First-principles data

CoGeLi2O4 (P2/m); PET-OMat-S (machine-learned potential); volume 9.1 Å³ per atom
AuMnF4 (I4/mcm); PBE+U; a 5.365 angstrom; lattice constant c 11.19 angstrom